First-principles data

[r2SCAN] wurtzite GaN in P63mc, interstitial N next to interstitial N, charge +2, Cs symmetry, local vibrational mode: the highest of 8 found about its light atoms, shared by the defect's N and N (remark: the defect has a further local mode, which wasn't calculated): modal KE fraction on the other defect N = 0.57, fraction of the mode's kinetic energy on one of the two N atoms of the defect = 0.38, fractional contribution to the kinetic energy of the mode from one nitrogen atom located 1.34 Å from the defect nitrogen = 0.05, inclination to the c axis of the motion of the other atom of the defect's nitrogen pair = 18 degrees
[r2SCAN] α-quartz SiO₂ in #154, H at an interstitial site neighboring Mg at the Si position (Hᵢ–Mg_Si), charge -1, C1 symmetry, local vibrational mode: the highest of 3, mainly a stretch of O-H: proportion of the vibrational mode's kinetic energy localised on the hydrogen of the defect = 0.94, fractional contribution to the kinetic energy of the mode from one oxygen atom located 0.98 Å from the defect hydrogen = 0.06, inclination to the c axis of the motion of the hydrogen atom in the defect = 49 degrees